At the harmonic transition-state theory on optB88-vdW//rev-vdW-DF2 level, the elementary step CH2CHCCH* + O* → CHCHCCH* + OH* on Mo(110) (remark: the same calculation in rev-vdW-DF2 missed its lab check on barriers) shows a log10 of the forward rate constant in s⁻¹ (200 °C, per site at unit coverages) of -1.8, a log10 of the forward rate constant in s⁻¹ (300 °C, per site at unit coverages) of 0.7, a log10 of the forward rate constant in s⁻¹ (400 °C, per site at unit coverages) of 2.6 and a log10 of the backward rate constant in s⁻¹ (300 °C, per site at unit coverages) of 7.4.
At the harmonic transition-state theory on RPBE//rev-vdW-DF2 level, the elementary step CF3C(O)CC(CF3)O* + * → CC(CF3)O* + CF3CO* on Ru(0001) shows a log10 of the forward rate constant in s⁻¹ (200 °C) of 6.3, a log10 of the forward rate constant in s⁻¹ (300 °C) of 7.5, a log10 of the forward rate constant in s⁻¹ (400 °C) of 8.3 and a log10 of the backward rate constant in s⁻¹ (300 °C, per site at unit coverages) of 4.4.
At the harmonic transition-state theory on rev-vdW-DF2 level, the reaction CH2CHC(O)CHCHCHC* + O* → CH2CHC(O)CHCCHC* + OH* on Rh(111) (remark: this method missed its lab check on barriers) shows a log10 of the forward rate constant in s⁻¹ (200 °C, per site at unit coverages) of -1.9, a log10 of the forward rate constant in s⁻¹ (300 °C, per site at unit coverages) of 0.8, a log10 of the forward rate constant in s⁻¹ (400 °C, per site at unit coverages) of 2.7 and a log10 of the backward rate constant in s⁻¹ (300 °C, per site at unit coverages) of 3.1.
At the harmonic transition-state theory on r2SCAN+rVV10//rev-vdW-DF2 level, the elementary step IrH(PF3)* + * → IrH* + PF3* on Ir(111) (remark: the same calculation in rev-vdW-DF2 missed its lab check on barriers; an earlier saddle may be higher) shows a log10 of the forward rate constant in s⁻¹ (200 °C) of 5.4, a log10 of the forward rate constant in s⁻¹ (300 °C) of 6.6, a log10 of the forward rate constant in s⁻¹ (400 °C) of 7.5 and a log10 of the backward rate constant in s⁻¹ (300 °C, per site at unit coverages) of 5.9.
At the harmonic transition-state theory on r2SCAN+rVV10//rev-vdW-DF2 level, the reaction HCl* → Cl* + H* on Si-terminated tetragonal MoSi2(112) precovered with 3.2 Cl per nm² (1.24 nm² cell) (remark: the same calculation in rev-vdW-DF2 missed its lab check on clean surfaces' barriers) shows a log10 of the forward rate constant in s⁻¹ (200 °C) of 9.7, a log10 of the forward rate constant in s⁻¹ (300 °C) of 10.2, a log10 of the forward rate constant in s⁻¹ (400 °C) of 10.6 and a log10 of the backward rate constant in s⁻¹ (300 °C, per site at unit coverages) of 0.5.